Computed values

crystal; space group; case; functional; remark; result
Cd2Br3; P-3m1, No. 164; (11-23) face; r²SCAN+rVV10; perhaps lowered by a distortion; surface energy per unit area 0.06 J/m2
Ba5Bi3; P63/mcm; -; DFT-PBE; -; V/N 45.5 Å3/atom